Computed values

crystal & space group & functional & volume [Å³/atom] \\
\hline
TbPdSb & No. 216 & GGA-PBE & 24.1 \\